Calculated properties

According to HSE06 with r2SCAN's spin-orbit shift, monolayer hafnium disulfide stacked on monolayer phosphorene has a calculated energy gap of phosphorene of 1.55 eV and a calculated energy gap of HfS$_{2}$ of 2.01 eV. According to PBEsol, rock-salt titanium nitride has a magnetic moment per atom of 0.00 μ_B/atom. According to r2SCAN+rVV10, the germanium telluride (111) [Fm$\bar{3}$m]/molybdenum ditelluride (0001) [P6$_{3}$/mmc] interface, lattice match 2 has an ideal work of separation of 0.323 J/m², a minimum interfacial distance of 3.19 Å and an interface dipole Δ of 0.124 eV. At the r²SCAN level, C3 Hf2 Zr1 in P$\bar{3}$m1 shows a volumetric mass density of 10.56 g/cm3, an E$_{hull}$ (compound itself excluded from the hull) of 3 meV per atom, a crystal binding energy relative to isolated atoms of 7.93 eV atom⁻¹ and a DOS at E$_{F}$ of 0.12 per eV per atom. According to HSE06 with r2SCAN's spin-orbit shift, monolayer germanium diiodide stacked on monolayer In2Se3-tet has a calculated energy gap of In$_{2}$Se$_{3}$-tet of 1.50 eV and a calculated energy gap of GeI$_{2}$ of 2.66 eV. According to r²SCAN, Al2 Ta1 in I4$_{1}$/amd has a minimal coincident interface area (MCIA) with ZnO(0001) at 2% tolerance of 127 Å² and a misfit strain for the best simple lattice match to ZnO(0001) of 21.3 %. At the r2SCAN+rVV10 with HSE06 band edges level, InGaO$_{3}$(10$\bar{1}$2) [P6$_{3}$/mmc]/zirconium diselenide (0001) [P$\bar{3}$m1], lattice match 2 shows a valence-band edge of InGaO$_{3}$ above that of ZrSe$_{2}$ of -3.07 eV and a conduction-band edge of InGaO$_{3}$ above that of ZrSe$_{2}$ of -0.622 eV. At the r2SCAN+rVV10 level, the Th$_{2}$N$_{2}$Te(102) [I4/mmm]/gallium arsenide (100) [F$\bar{4}$3m] interface, lattice match 4 shows an ideal work of separation of 0.821 J/m², a minimum interfacial distance of 1.92 Å and an interface dipole Δ of -1.57 eV.